| compound | system | theory | remark | initial-state Bader charge of Mo (no core hole) [e] | net Bader charge of the core-ionized molybdenum atom, core-hole charge included [e] |
|---|---|---|---|---|---|
| bare Mo(110) surface | surface Mo atom (bonded to 10 Mo, and to Co of the adsorbate; 0.1 Å above the adsorbate-free surface's top heavy atom) beside the adsorbed product of the step CoCp(CO)2 → Co(C5H5)(CO)* + CO*, adsorption density 0.89 nm⁻² | r2SCAN on r2SCAN+rVV10 geometries | the product may have lower forms | 0.09 | -0.36 |